Calculated properties

zincblende zinc(II) selenide, C_{Zn} defect, zero net charge | HSE06 hybrid DFT (remark: from a small supercell, whose images affect the defect strongly) | interatomic separation r(C-Se) for the 4 Se atoms closest to C 2.31 Å | stretching force constant between carbon and each of its 4 nearest selenium atoms 1.3 eV/Å²